Calculated properties

At the r²SCAN level, monoclinic Ba2SrCu3O6 (C2/m) (remark: without LO-TO splitting) shows a top zone-centre optical mode of 461 cm⁻¹.
At the PET-OMat-S (machine-learned potential) level, tetragonal Ti3WRu4 (P4/mmm) shows a V/N of 14.7 Å³/atom.
According to PET-OMAD-S (machine-learned potential), CuBS2 (I-42d) has a K0 of 122 GPa.
According to N12, ScPb (Cmcm) (remark: without LO-TO splitting) has a top zone-centre optical mode of 206 cm⁻¹.